{"formula": "4H-silicon carbide", "case": "P–vacancy complex (P_C–V_Si), 4H polytype, charge -3, on the Si site with 4 C at 1.88 to 1.89 Å and the C site with 4 Si at 1.89 Å, atom: Si with 3 C at 1.88 to 1.91 Å and 1 P at 2.18 Å, 2.2 Å from the defect", "xc": "r²SCAN", "ground-state Bader charge of Si [e]": 2.53, "Si Bader charge variation ΔQ with respect to the perfect lattice [e]": -0.20}
{"formula": "tetragonal P42/nmc HfO2 (100) film sandwiched between Rh(110) electrodes under short-circuit conditions", "case": "d = 8 cation planes, strain-clamped to the polar phase, pseudocubic (pc) setting, in-plane 4-fold axis along the polar phase's long axis, fcc Rh coherently strained to it, sharp single-domain model", "xc": "r2SCAN+rVV10", "remark": "not checked against measurements", "E(capacitor) − E(same capacitor, polar film) [meV per formula unit]": 84, "two-interface and field contribution to the energy versus the polar capacitor [J/m²]": -0.07}
{"formula": "wurtzite AlN", "sg": "P63mc", "case": "Be on Al's site next to Ti on Al's site, charge +1, spin 1/2, about Cs symmetry, nucleus: Al with 4 N at 1.87 to 1.90 Å, 1.89 Å from the atom with the most spin, mean of 2 alike", "xc": "HSE", "quadrupole coupling constant CQ(²⁷Al) [MHz]": 4.87, "asymmetry parameter η": 0.31, "net spin within the atom's Voronoi cell [electrons]": -0.002, "site-projected net spin of s character (PAW sphere) [electrons]": -0.003, "Np↑ − Np↓ in the atom's PAW sphere [electrons]": -0.005, "d-orbital spin population in the atom's PAW sphere [electrons]": 0.004}
{"formula": "amorphous SnO2", "case": "reaction Sn-O + CH3OH → Sn-OCH3 + H-O of one molecule with one Sn-O bond, at one 1.93 Å bond picked for a low transition state, with the attacked Sn bonded to 5 O, and the leaving O to 2 Sn at an angle of 141° to the bond", "xc": "r2SCAN on r2SCAN+rVV10 geometries", "remark": "barely checked against measurements; a learned potential made the glass; other bonds change too; probably about 0.2 eV too low, to judge by coupled cluster on molecules; the search is unsure in glasses with a metal; the attacked bond doesn't fully break", "relative TS energy ΔETS (w.r.t. the gas-phase reactant and guest-free glass) [eV]": 1.88, "energy barrier relative to the most stable pre-reaction complex at the bond [eV]": 0.60}
{"formula": "a free-standing (011) film of 8 cation layers cut from polar orthorhombic (Pca21) HfO2", "case": "polar axis c, with 2 H2O taken up on each face per 37 Å² cell", "xc": "PBEsol on r2SCAN+rVV10 geometries", "remark": "the same calculation in r2SCAN+rVV10 missed its lab check; includes the effect of the field from its faces' net charge; the bare film is only metastable", "E_ads per H2O on the clean slab (negative if exothermic) [eV]": -1.651}
{"formula": "La at the Cu(111)/β-Si3N4(0001) coincidence interface", "case": "most favorable segregation site, 1 solute per 0.50 nm², supercell with 9:1 surface cells, rotation angle 0°, in-plane strains in Si3N4 of -0.3% and -0.3%", "xc": "r²SCAN", "remark": "an idealized interface, with no sites tried inside the Si3N4", "r_min(La–N) measured from the solute [Å]": 2.55, "r_min(La–Cu) measured from the solute [Å]": 2.88, "r_min(La–Si) measured from the solute [Å]": 3.12, "net atomic charge of the La solute (Bader) [e]": 1.76, "μ_Hirshfeld(La solute) [μB]": 0.00, "volume of the Voronoi polyhedron around the La solute [Å3]": 17.4}
{"formula": "amorphous Ga-Zn-O with Ga:Zn = 1:1", "case": "Zn atom (bonded to 4 O; 3.57 Å from the defect) at an O vacancy (charge +2; the missing O was bonded to 2 Ga and 2 Zn; nearest metals Ga at 1.9 Å, Zn at 2.2 Å, Zn at 2.3 Å, Ga at 3.3 Å and Zn at 3.6 Å)", "xc": "HSE06 on r2SCAN geometries", "remark": "such values missed their lab check; a learned potential made the glass; includes a lasting rearrangement of the glass", "⁶⁷Zn quadrupolar coupling constant C_Q [MHz]": 35.3}
{"formula": "Rh(acac)(CO)2_ad → Rh(CH3C(O)CHC(CH2)O)(CO)2_ad + H_ad on rhodium (111) bearing 15.9 preadsorbed Zn per nm²", "case": "1.57 nm² cell, acac: acetylacetonate", "xc": "rev-vdW-DF2", "C–H distance in the transition state, breaking bond [Å]": 2.03, "absolute value of the transition-state imaginary frequency, frozen slab [cm⁻¹]": 120, "net Bader charge on the adsorbate in the activated complex [e]": -0.86, "E_ZPE(TS) − E_ZPE(IS) [eV]": -0.21}
{"formula": "adsorbate-free Ni(111)", "case": "O atom (in ClMoO2; bonded to Mo, and to Ni of the surface; one of 2 alike) of the adsorbed product of the step MoO2Cl2 → MoO2Cl* + Cl*, adsorption density 1.20 nm⁻²", "xc": "r2SCAN ΔSCF on r2SCAN+rVV10 geometries", "remark": "its lab check passed, but had no case like this; the product may have lower forms", "O 1s core-level binding energy relative to EF (calibrated against one experimental peak) [eV]": 530.02}
{"formula": "Ni3Al (trinickel aluminide)", "sg": "Pm-3m", "case": "interstitial P (P_i) diffusion, kick-out path with P replacing Ni, in 1 bar PH3 + 1 bar H2, treated as a dilute solid solution with no compound precipitation", "xc": "PBEsol + harmonic transition-state theory on rescaled r2SCAN geometries and vibrations", "remark": "not checked against measurements; run without spin, though r2SCAN would give the crystal moments; beyond the dilute limit, so only a formal value", "log₁₀[Φ/(atoms m⁻¹ s⁻¹)] at 100 °C": -1.4, "log₁₀[Φ/(atoms m⁻¹ s⁻¹)] at 400 °C": 9.5, "log₁₀[Φ/(atoms m⁻¹ s⁻¹)] at 800 °C": 14.7}
{"formula": "alpha-Al2O3", "sg": "R-3c", "case": "Ga on Al's site next to Y on Al's site, charge +1, spin 1/2, about C1 symmetry, nucleus: O with 2 Al at 1.86 to 1.94 Å, 1 Ga at 1.94 Å and 1 Y at 2.13 Å, 2.32 Å from the atom with the most spin", "xc": "PBEsol on HSE06 geometries", "¹⁷O Fermi contact term [MHz]": -21.5, "¹⁷O dipolar hyperfine coupling T (A∥ = a_iso + 2T) [MHz]": -24.5, "¹⁷O quadrupole coupling constant [MHz]": 2.13, "net spin within the atom's Voronoi cell [electrons]": 0.149}
{"formula": "SiO2 on GaN(1-100)", "case": "O atom (bonded to 3 Si at 1.79 to 1.85 Å; 4.3 Å from the defect's centre; 4.5 Å into the amorphous SiO2 from the interface) at an O vacancy (charge +2; 5.5 Å into the amorphous SiO2 from the interface) in a stack", "xc": "PBEsol ΔSCF on HSE06 geometries", "remark": "atoms' shifts narrowly missed their lab check; one small model of the interface", "ΔEB(O 1s) relative to the same atom in the defect-free system [eV]": 2.98, "initial-state contribution to the O 1s core-level shift relative to the same atom without the defect [eV]": 3.44, "final-state component of the O 1s CLS vs. the same atom in the defect-free cell [eV]": -0.46}